L21 GaNi2Ti; GGA-PBEsol; DOS within ~0.2 eV of E_F: 0.831 states/eV per atom; Fermi-surface average of v_F: 2.852 10⁵ m/s; polycrystalline shear modulus in the Voigt-Reuss-Hill approximation: 58.49 GPa; E_VRH: 158.8 GPa; C11: 218.3 GPa; C12: 168.9 GPa
ordered Hg0.2Zn0.8S0.4Se0.6 [R3m], under biaxial strain of -2.4% in the (10-10) plane; Stillinger-Weber (force field); mean atomic volume: 22.0 A^3/atom